Calculated properties

formula	case	functional	remark	result
OH-terminated α-cristobalite SiO2(101) bearing 4.9 single Si–OH groups per square nanometer	O atom (in Cl3H2HfO2Y; bonded to Hf and Y) of the adsorbed product of the step Y-O-H* + HfCl4 → Y-O-HfCl3* + HCl (earlier: YCp3 binds at O-H and loses Cp as CpH, then H2O replaces the grafted group's Cp with OH, releasing CpH (twice)), 0.61 nm⁻² coverage	r2SCAN ΔSCF on r2SCAN+rVV10 geometries	its lab check passed, but had no case like this; one OH had gained or lost an atom beforehand, which the equation doesn't show; the product may have lower forms	core-level O 1s binding energy (from the vacuum level of the adsorbate-free surface, calibrated to one measured line) 536.17 eV; core-level O 1s binding-energy shift (relative to the substrate's own line) -1.80 eV; initial-state part of the O 1s shift (relative to the substrate's own line) -0.71 eV; final-state (screening) part of the O 1s shift (relative to the substrate's own line) -1.09 eV
metal-insulator-metal stack (amorphous HfO2, TiN(001) electrodes, O excess of 5.2 atoms/nm²)	added O atom (bonded to 5 Ti at 2.08 to 2.20 Å; 2.3 Å into the electrode from the electrode's outer plane) at interstitial O (2.3 Å into the electrode from the electrode's outer plane) in a stack	r2SCAN ΔSCF	atoms' shifts narrowly missed their lab check; one small model of the interface; the stack has a lower, rebuilt form; includes a wider rearrangement of the stack	core-level O 1s binding energy (from the Fermi level, calibrated to one measured line) 530.90 eV
hydroxylated monoclinic HfO2 (-111) facet with 2.3 terminal OH and 2.3 μ-OH groups per nm²	surface O atom (bonded to Hf, and to Hf of the adsorbate; accepting an H bond from O; 0.1 Å above the adsorbate-free surface's top heavy atom) beside the adsorbed product of the step O-Hf(MeCp)2(OMe)* + H2O → O-Hf(MeCp)2(OH)* + MeOH (earlier: Hf(MeCp)2Me(OMe) binds at O-H and loses Me as CH4), 0.76 nm⁻² coverage	HSE06 ΔSCF on r2SCAN+rVV10 geometries	its lab check passed, but had no case like this; the product may have lower forms	core-level O 1s binding energy (from the vacuum level of the adsorbate-free surface, calibrated to one measured line) 534.63 eV; core-level O 1s binding-energy shift (relative to the substrate's own line) -0.56 eV
non-crystalline Al2O3 carrying 7.2 OH per nm² of surface	surface O atom (bonded to Al, and to Ta of the adsorbate; level with the adsorbate-free surface's top heavy atom) beside intact adsorbed TaCl5, 0.90 nm⁻² coverage	HSE06 ΔSCF on r2SCAN+rVV10 geometries	its lab check passed, but had no case like this; one small patch, and a learned potential made the glass; the surface is metastable, as it has a lower form; a bond of the surface opens	core-level O 1s binding energy (from the vacuum level of the adsorbate-free surface, calibrated to one measured line) 535.27 eV; core-level O 1s binding-energy shift (relative to the substrate's own line) -0.72 eV
clean Cu(111) surface	O atom (bonded to H and C; donating an H bond to O) of intact adsorbed acetylacetone (enol), 1.14 nm⁻² coverage	PBEsol ΔSCF on r2SCAN+rVV10 geometries	its lab check passed, but had no case like this	core-level O 1s binding energy (from the Fermi level, calibrated to one measured line) 532.84 eV
W(001)/o-Hf0.5Zr0.5O2/W(001) capacitor with an excess of 6.0 O/nm²	O atom (bonded to 1 W at 2.05 Å and 2 Zr at 2.14 to 2.19 Å; 2.6 Å from the defect's centre; 2.0 Å into the orthorhombic Hf0.5Zr0.5O2 from the electrode's outer plane that the polarization points towards) at H on O's site (1.1 Å outside the electrode's outer plane that the polarization points towards) in a stack	PBEsol ΔSCF on r2SCAN geometries	atoms' shifts narrowly missed their lab check; one small model of the interface; the stack has a lower, rebuilt form; includes a wider rearrangement of the stack; the oxide's binding energies are probably too high	core-level O 1s binding energy (from the Fermi level, calibrated to one measured line) 530.55 eV
clean W(110) surface	O atom (in C5O5W; bonded to C, and to 2 W of the surface) of reacted W(CO)6 (split into C5O5W (on W) and CO (on W)), 0.88 nm⁻² coverage	RPBE ΔSCF on r2SCAN+rVV10 geometries	its lab check passed, but had no case like this; other products may be lower	core-level O 1s binding energy (from the Fermi level, calibrated to one measured line) 531.39 eV
dimerized Si(100) (2×1) with a monolayer of Cl, one on each dimer atom	O atom (in Cl2MoO2; bonded to Mo, and to Si of the surface) of reacted MoO2Cl2 (turned into Cl3MoO2 (with Cl from the slab, on Si)), 0.85 nm⁻² coverage	HSE06 ΔSCF on r2SCAN+rVV10 geometries	its lab check passed, but had no case like this; other products may be lower; less sure, as electrons probably drifted into a level that the hole pulls down	core-level O 1s binding energy (from the vacuum level of the adsorbate-free surface, calibrated to one measured line) 536.71 eV
clean AlN(10-10)	O atom (in ClMoO2; bonded to Mo, and to Al of the surface) of reacted MoO2Cl2 (split into ClMoO2 (on Al and N) and Cl (on Al)), 1.08 nm⁻² coverage	HSE06 ΔSCF on r2SCAN+rVV10 geometries	its lab check passed, but had no case like this; other products may be lower	core-level O 1s binding energy (from the vacuum level of the adsorbate-free surface, calibrated to one measured line) 535.15 eV
clean Ir(111) surface	O atom (bonded to H and C, and to Ir of the surface) of intact adsorbed MeOH, 0.98 nm⁻² coverage	RPBE ΔSCF on r2SCAN+rVV10 geometries	-	core-level O 1s binding energy (from the Fermi level, calibrated to one measured line) 532.93 eV
hydroxylated (001) face of anatase-phase TiO2 bearing 4.7 terminal OH groups per square nanometer	surface O atom (bonded to Ti; accepting an H bond from N, accepting an H bond from O; 0.2 Å below the adsorbate-free surface's top heavy atom) beside reacted SiMe2(NMe2)2 (turned into C6H19N2Si (with H from the slab, with no bond to the surface)), 0.78 nm⁻² coverage	HSE06 ΔSCF on r2SCAN+rVV10 geometries	its lab check passed, but had no case like this; the real surface's full reconstruction is left out; other products may be lower	core-level O 1s binding energy (from the vacuum level of the adsorbate-free surface, calibrated to one measured line) 535.22 eV; core-level O 1s binding-energy shift (relative to the substrate's own line) -0.53 eV
clean GaN(10-10)	O atom (in Cl2MoO2; bonded to Mo, and to Ga of the surface) of reacted MoO2Cl2 (split into ClMoO2 (on Ga and N) and Cl (on Ga)), 1.01 nm⁻² coverage	PBEsol ΔSCF on r2SCAN+rVV10 geometries	its lab check passed, but had no case like this; other products may be lower; less sure, as electrons probably drifted into a level that the hole pulls down	core-level O 1s binding energy (from the vacuum level of the adsorbate-free surface, calibrated to one measured line) 536.26 eV
amorphous Al2O3 between TiN(001) electrodes with 5.2 more O per nm²	O atom (bonded to 1 Ti at 1.70 Å and 1 Al at 1.84 Å with an angle of 172°; 1.9 Å into the amorphous Al2O3 from the electrode's outer plane) in a stack	PBEsol ΔSCF on r2SCAN geometries	atoms' shifts narrowly missed their lab check; one small model of the interface; the stack has a lower, rebuilt form; the oxide's binding energies are probably too high	core-level O 1s binding energy (from the Fermi level, calibrated to one measured line) 529.50 eV
bare TiN(100)	O atom (bonded to C; O-C 1.14 Å) of intact adsorbed W(CO)6, coverage 0.86 per nm²	RPBE ΔSCF on r2SCAN+rVV10 geometries	its lab check passed, but had no case like this; a charge-transfer final state, so the main line may lie higher	core-level O 1s binding energy (from the Fermi level, calibrated to one measured line) 533.42 eV
bare TiSi2 (001) substrate (C54 phase)	O atom (in CO; bonded to C, and to Ti of the surface) of reacted CoCp(CO)2 (split into C5H5Co (on Si and Ti), CO (on Ti) and CO (on Si and Ti)), 0.64 nm⁻² coverage	PBEsol ΔSCF on r2SCAN+rVV10 geometries	its lab check passed, but had no case like this; the thin slab distorts; the surface is metastable, as it has a lower form; other products may be lower	core-level O 1s binding energy (from the Fermi level, calibrated to one measured line) 530.76 eV
clean NiAl(110)	O atom (bonded to C and Si) of intact adsorbed Si(OEt)4, 1.08 nm⁻² coverage	r2SCAN ΔSCF on r2SCAN+rVV10 geometries	its lab check passed, but had no case like this; partly dissociated, with a bond stretched by over 18%; the hole is probably overscreened in this small cell	core-level O 1s binding energy (from the Fermi level, calibrated to one measured line) 532.18 eV
ruthenium (0001) bearing a complete H adlayer in the fcc positions	O atom (in H2O2; bonded to H and O; donating an H bond to O) of reacted O3 (split into H2O2 (with H2 from the slab, on Ru) and O (on Ru)), 0.99 nm⁻² coverage	r2SCAN ΔSCF on r2SCAN+rVV10 geometries	other products may be lower	core-level O 1s binding energy (from the Fermi level, calibrated to one measured line) 531.75 eV
hydroxyl-terminated bixbyite In2O3(111) with 3.4 bridging OH groups per square nanometer	O atom (in ClMoO2; bonded to Mo, and to In of the surface; one of 2 alike) of the adsorbed product of the step O-H* + MoO2Cl2 → O-MoO2Cl* + HCl, 0.56 nm⁻² coverage	HSE06 ΔSCF on r2SCAN+rVV10 geometries	its lab check passed, but had no case like this; the product may have lower forms; less sure, as electrons probably drifted into a level that the hole pulls down	core-level O 1s binding energy (from the vacuum level of the adsorbate-free surface, calibrated to one measured line) 535.96 eV; core-level O 1s binding-energy shift (relative to the substrate's own line) 2.13 eV
bare m-ZrO2(-111) surface	O atom (bonded to H and C, and to Zr of the surface; donating an H bond to O) of intact adsorbed hexafluoroacetylacetone (enol), 0.75 nm⁻² coverage	PBEsol ΔSCF on r2SCAN+rVV10 geometries	its lab check passed, but had no case like this; at best metastable, as a reacted form is lower	core-level O 1s binding energy (from the vacuum level of the adsorbate-free surface, calibrated to one measured line) 538.36 eV; core-level O 1s binding-energy shift (relative to the substrate's own line) 3.02 eV
non-crystalline InGaZnO4 carrying 6.9 OH per nm² of surface	O atom (bonded to C and Al, and to Ga of the surface) of intact adsorbed AlMe2(OiPr), 0.86 nm⁻² coverage	PBEsol ΔSCF on r2SCAN+rVV10 geometries	its lab check passed, but had no case like this; one small patch, and a learned potential made the glass; the surface is metastable, as it has a lower form; a bond of the surface opens	core-level O 1s binding energy (from the vacuum level of the adsorbate-free surface, calibrated to one measured line) 536.85 eV; core-level O 1s binding-energy shift (relative to the substrate's own line) 2.21 eV
Mo(110) surface with a 1/2 ML (2×1) oxygen overlayer in threefold sites	O atom (in CO; bonded to C) of reacted Mo(CO)6 (split into C5MoO5 (on Mo and O) and CO (on Mo)), 0.89 nm⁻² coverage	RPBE ΔSCF on r2SCAN+rVV10 geometries	its lab check passed, but had no case like this; other products may be lower	core-level O 1s binding energy (from the Fermi level, calibrated to one measured line) 531.36 eV
Si0.5Ge0.5(100)-(2×1) slab whose dimer atoms each carry one H	O atom (in Cl2HMoO; bonded to Mo) of reacted MoO2Cl2 (split into Cl2HMoO (with H from the slab, on Ge) and O (on Si)), 0.82 nm⁻² coverage	PBEsol ΔSCF on r2SCAN+rVV10 geometries	its lab check passed, but had no case like this; one random arrangement of the alloy; other products may be lower; less sure, as electrons probably drifted into a level that the hole pulls down	core-level O 1s binding energy (from the vacuum level of the adsorbate-free surface, calibrated to one measured line) 536.12 eV